Calculations on a Sb-for-Si substitution (Sb_{Si}) in SeSiTh (I4/mmm) (1 of 10 replaced) with r2SCAN+rVV10 (remark: doubtful) yield a substitution energy E_sub of -0.64 eV.
With r2SCAN, we obtain for Cl substituting for Se in CdAl2S3Se (P1) (1 in 5) a substitution energy E_sub of 1.33 eV.
With r2SCAN+rVV10, we obtain for a Fe-for-Ru substitution (Fe_{Ru}) in F₆PdRu (R3̄) (1 of 4 replaced) (remark: doubtful: the run may have ended in a false, metastable or unconverged electronic or spin state) a substitution energy E_sub of -2.48 eV.
With HSE06, we obtain for a Ga-for-Al substitution (Ga_{Al}) (12-fold site) in Al₄CuPdY₂ (Amm2) (1 of 16 replaced) a substitution energy E_sub of -0.09 eV.
With LDA, we obtain for In substituting for Sn in SnH2F2 (P21) (1 in 6) (remark: doubtful: it includes the strain energy of another functional's geometry) a substitution energy E_sub of 0.97 eV.
With PBEsol, we obtain for a Nb-for-Ta substitution (Nb_{Ta}) in MnRh₆Ta (P4/mmm) (1 of 4 replaced) a substitution energy E_sub of 0.26 eV.
Calculations on Mg substituting for Cu in Cu2GeS2Se (Imm2) (1 in 10) with HSE06 yield a substitution energy E_sub of -1.22 eV.
Calculations on a Sn-for-Si substitution (Sn_{Si}) in beta-SiZr (Cmcm) (1 of 12 replaced) with HSE06 yield a substitution energy E_sub of 1.63 eV.